When the La_Hf-Ta_Hf complex in ordered Hf0.5Zr0.5O2 (Pc, #7) (atomically ordered alloy, global-minimum geometry for each charge state q) is calculated with hybrid DFT (HSE06) (remark: not checked against measurements), the trap level Et − Ev (−/0) is 4.85 eV, the ∂(ε(0/-1) − E_VBM)/∂P is 14 meV/GPa and the pressure coefficient of EC − ε(0/-1) is -3 meV/GPa.

We ran LC-ωPBE-D3(BJ)/SMD//B3LYP-D4 on the aqueous-phase oxidation of Si(GeH3)(OH)F-GeH3 (a cluster representing SiGe) at the Si-Ge bond by the HO2⁻ ion (3 additional explicit water molecules, 1 M etchant, stepwise oxidation) (remark: this method missed its lab check) and found that its Gibbs free energy of the product complex relative to the separated reactants at 25 °C is -478.8 kJ mol⁻¹.

We ran hybrid DFT (HSE06) on the point defect Ti_i in α-germanium (at the measured lattice, charge +2, spin 1, about C3v symmetry, nucleus: Ge with 4 Ge at 2.44 to 2.57 Å and 1 Ti at 2.58 Å, 2.58 Å from the atom with the most spin, mean of 3 alike) (remark: the isotropic part lacks core polarization) and found that its smallest-magnitude principal value of the ⁷³Ge hyperfine tensor is 7.38 MHz, its intermediate-magnitude principal value of the ⁷³Ge hyperfine tensor is 7.63 MHz and its ⁷³Ge principal hyperfine coupling constant (largest in magnitude) is 7.92 MHz.

When the point defect Re_Mg in periclase (magnesium oxide) (charge +2, spin 3/2, about Oh symmetry, nucleus: Mg with 6 O at 2.05 to 2.15 Å, 3.04 Å from the atom with the most spin, mean of 12 alike) is calculated with hybrid DFT (HSE06), the ²⁵Mg NQCC is -2.17 MHz, the EFG asymmetry parameter η is 0.44, the Voronoi atomic spin population ρ is 0.002 electrons and the l = 0 projected spin population in the atom's PAW sphere is 0.001 electrons.